First-principles data

Calculations on a (001)-oriented film of MgZnO2 (slab thickness ca. 9 Å, Miller indices {100} in the underlying cubic lattice, Ca substitution at the outermost Zn positions) with vdW-DF2 yield an ionization potential of 2.29 eV. With revPBE, we obtain for CdZnS2(11-20) surface (P3m1, trigonal) (9.8 Å thick layer) an ionization potential of 5.99 eV. With HSE06, we obtain for SnPb2SeTe2(10-10) surface (P-3m1, trigonal) (11.5 Å thick layer) an ionization potential of 4.64 eV. With HSE06@PBE, we obtain for neutral antisite Al on the Cl sublattice in a sheet of AlCl₃ (32-site supercell) (remark: doubtful) an ionization potential of 5.55 eV. With HSE06@PBE, we obtain for layered hexagonal aluminium nitride(10-10) surface (8.6 Å thick layer) an ionization potential of 5.59 eV. Experiment gives AlN (P63mc) an ionisation energy of 9.5 eV (air-exposed epitaxial film, unchanged after sputter and anneal, synchrotron ARUPS). With HSE06@PBE, we obtain for Cs2HF(11-20) surface (R-3m, rhombohedral) (6.6 Å thick layer) an ionization potential of 3.82 eV. Calculations on zinc blende magnesium telluride(110) surface (6.9 Å thick layer) with HSE06 yield an ionization potential of 6.24 eV. With WC, we obtain for a 2D sheet of SnPtS4 an ionization potential of 5.99 eV.